According to r2SCAN meta-GGA, an O atom (bonded to 1 In, 1 Ga and 1 Zn at 1.80 to 2.05 Å) in amorphous multicomponent oxide with In, Ga and Zn cations in a mole ratio of 3:1:2 (no defects, quench #5) (remark: such values missed their lab check; a learned potential made the glass) has a ¹⁷O quadrupolar coupling constant C_Q of 5.38 MHz and a quadrupole asymmetry parameter η of 0.67.

According to LAK on r2SCAN geometries, an O atom (bonded to 1 In, 1 Ga and 2 Zn; 3.17 Å from the defect) at interstitial H (charge -1; as H on metal; nearest metals Zn at 1.8 Å, In at 1.8 Å, Ga at 2.6 Å, Zn at 2.9 Å and Zn at 3.0 Å) in amorphous In-Ga-Zn oxide (In:Ga:Zn = 1:3:2) (remark: such values missed their lab check; a learned potential made the glass; usually not the lowest form at this charge) has a ¹⁷O quadrupolar coupling constant C_Q of -4.03 MHz.